DFT results

Ca2MgO3 (P-3m1, trigonal)
functional: AK13
electron effective mass: 0.89 m_e

Sr2LaSbO6 (C2/m)
functional: hybrid DFT (HSE06)
calculated E_g (direct): 5.706 eV
directional harmonic mean hole mass ⟨1/m_h*⟩⁻¹: 1.405 m_e

orthorhombic Sb2Se3 (Pnma)
functional: rev-vdW-DF2
calculated electronic band gap: 0.8 eV
observed: band gap 1.2 eV (orthorhombic)

half-Heusler HfIrAs
functional: MACE-MPA-0 (machine-learned potential)
ΔH_f: -0.8 eV atom⁻¹